First-principles data

| formula | space group | case | method | total magnetic moment per atom [Bohr magnetons per atom] |
|---|---|---|---|---|
| CdMnTe2 | Cm, No. 8 | strained +1.5% in shear between [100] and [010] | vdW-DF2 | 0.00 |